Computed values

transition-state theory on RPBE//r²SCAN+rVV10 run on α-cristobalite SiO2(101) with 4.9 single silanols per nm², reaction O-Ru(EtCp)* + H2O + H2O → O-Ru(OH)* + EtCpH + H2O (co-reactant's ligand exchange; following O-H* + Ru(EtCp)(dmpd) → O-Ru(EtCp)* + Hdmpd; the grafted Ru is bonded to one O and one OH of the surface; dmpd = 2,4-dimethylpentadienyl), 1.63 nm² cell (remark: r2SCAN+rVV10 missed its lab check on barriers; a lower path may exist; a spin crossing wasn't calculated; the products lie above the transition state) finished: log10 of the rate constant in s⁻¹ from the adsorbed state at 100 °C = -1.8, log10 of the rate constant in s⁻¹ from the adsorbed state at 200 °C = 1.2, log10 of the rate constant in s⁻¹ from the adsorbed state at 300 °C = 3.2, log10 of the rate constant in s⁻¹ from the adsorbed state at 400 °C = 4.6
transition-state theory on ωB97M-V//r²SCAN+rVV10 run on H-terminated Si(001)-(2×1) with one subsurface Ge atom directly below the reaction site, reaction Si2H6(g) + H* → SiH3* + SiH4(g) (exchange with a surface group; the molecule's Si atom gives one of its own H atoms to the leaving group, and takes the surface's) at a surface Si atom, surface cell area 2.36 nm² (remark: not checked against measurements) finished: log10 of the rate constant in s⁻¹ from the adsorbed state at 800 °C = 3.8, log10 of the rate constant in s⁻¹ from the adsorbed state at 1000 °C = 5.2
transition-state theory on HSE06-D3(BJ)//r²SCAN+rVV10 with a CCSD(T) cluster correction run on otherwise H-saturated Si(110), reaction SiHCl3(g) → SiCl3* + H* (dissociative adsorption) at two bonded surface atoms (bare Si and bare Si), surface cell area 1.25 nm² (remark: r2SCAN+rVV10 missed its lab check on barriers) finished: log10 of the rate constant in s⁻¹ from the adsorbed state at 800 °C = 8.4, log10 of the rate constant in s⁻¹ from the adsorbed state at 1000 °C = 8.9
transition-state theory on r²SCAN+rVV10 run on otherwise H-passivated 4H-SiC(000-1) surface with bilayer-high steps, reaction CH3* + H* → CH2* + H2(g) (elimination from an adsorbed fragment; the group's H leaves with the other site's H, and its C atom bonds to that site) at an atom of a step's edge and the lower terrace's nearest (Si-CH3 and C-H), surface cell area 2.62 nm² (remark: not checked against measurements) finished: log₁₀ of the first-order rate constant for barrier crossing at 1100 °C, in s⁻¹ = -0.4, log₁₀ of the first-order rate constant for barrier crossing at 1350 °C, in s⁻¹ = 2.0, log₁₀ of the first-order rate constant for barrier crossing at 1600 °C, in s⁻¹ = 3.8
transition-state theory on RPBE//r²SCAN+rVV10 run on bare Si(001)-2×1 surface, reaction Sb (adatom) + Si (top layer) → Sb (top layer) + Si (adatom) (an adatom's exchange into the top layer), surface cell area 2.36 nm² (remark: not checked against measurements; a bare dimer is flat rather than buckled in some state; its electronic state is in doubt; other bonds change too) finished: log₁₀ of the first-order rate constant for barrier crossing at 400 °C, in s⁻¹ = 1.3, log₁₀ of the first-order rate constant for barrier crossing at 600 °C, in s⁻¹ = 4.0, log₁₀ of the first-order rate constant for barrier crossing at 800 °C, in s⁻¹ = 5.8, log₁₀ of the first-order rate constant for barrier crossing at 1000 °C, in s⁻¹ = 7.0
transition-state theory on r²SCAN+rVV10 run on hydroxylated α-Al2O3 substrate, (0001) face, bridging OH site density 15.3 nm⁻², reaction O-SiMe3* + ZnEt2 → O-ZnEt* + SiMe3Et (inhibitor's displacement; following O-H* + SiMe3(NMe2) → O-SiMe3* + HNMe2; the grafted Si is bonded to one O of the surface), surface cell area 1.37 nm² (remark: not checked against measurements; a lower path may exist) finished: log10 of the rate constant in s⁻¹ from the adsorbed state at 100 °C = -34.0, log10 of the rate constant in s⁻¹ from the adsorbed state at 200 °C = -24.1, log10 of the rate constant in s⁻¹ from the adsorbed state at 300 °C = -17.6, log10 of the rate constant in s⁻¹ from the adsorbed state at 400 °C = -13.0
transition-state theory on ωB97M-V//r²SCAN+rVV10 run on amorphous Ta2O5 with a surface OH concentration of 4.7 per nm², reaction O-H* + AlEt3 → O-AlEt2* + C2H6 (first ligand exchange), surface cell area 1.27 nm² (remark: r2SCAN+rVV10 missed its lab check on barriers; one patch of a glass that a learned potential made) finished: log10 of the rate constant in s⁻¹ from the adsorbed state at 100 °C = 6.2, log10 of the rate constant in s⁻¹ from the adsorbed state at 200 °C = 7.3, log10 of the rate constant in s⁻¹ from the adsorbed state at 300 °C = 8.0, log10 of the rate constant in s⁻¹ from the adsorbed state at 400 °C = 8.5
transition-state theory on rev-vdW-DF2//r²SCAN+rVV10 run on Ti(0001) whose terrace holds 0.8 F atoms per nm², etch step *TiF3 + *F → TiF4(g) (the Ti is an adatom, and takes F from the terrace), surface unit cell of 1.19 nm² (remark: not checked against measurements; a higher saddle may lie on the way; its electronic state is in doubt; r2SCAN+rVV10's magnetism here may be an artefact; the products lie above the transition state) finished: log10 of the barrier-crossing rate constant in s⁻¹ at 25 °C = 2.3, log10 of the barrier-crossing rate constant in s⁻¹ at 250 °C = 6.9, log10 of the barrier-crossing rate constant in s⁻¹ at 600 °C = 9.4
transition-state theory on ωB97M-V//r²SCAN+rVV10 with a CCSD(T) cluster correction run on H-covered Ge(001)-2×1, strained by −3.0% in its plane, reaction H* + H* → H2(g) (recombinative desorption; both atoms leave one Ge atom) with both atoms from the first of two neighbouring top atoms that aren't dimerised (GeH-H and GeH-H), 2.41 nm² cell (remark: r2SCAN+rVV10 missed its lab check on barriers) finished: log₁₀ of the first-order rate constant for barrier crossing at 300 °C, in s⁻¹ = -1.7, log₁₀ of the first-order rate constant for barrier crossing at 400 °C, in s⁻¹ = 0.6, log₁₀ of the first-order rate constant for barrier crossing at 500 °C, in s⁻¹ = 2.3
transition-state theory on HSE06-D3(BJ)//r²SCAN+rVV10 run on fluorinated wurtzite ZnO(10-10) with 11.9 F/nm², ligand transfer F* + SiCl(CH3)3 → Cl* + SiF(CH3)3, which hands Cl to a top Zn atom (originally bonded to 4 F and 1 O), surface unit cell of 1.34 nm² (remark: r2SCAN+rVV10 missed its lab check on barriers; the surface is metastable, as it has a lower form) finished: log10 of the rate constant (s⁻¹) from the adsorbed state at 150 °C = 4.0, log10 of the rate constant (s⁻¹) from the adsorbed state at 250 °C = 5.6, log10 of the rate constant (s⁻¹) from the adsorbed state at 350 °C = 6.7